Zn4HgS3Te2 (space group R3m) by PET-OMAD-S (machine-learned potential) → V/N 23.5 Å³/atom
barium silver oxide BaAg2O2 (space group I41/amd) by r2SCAN meta-GGA → computed VBM–CBM gap 2.22 eV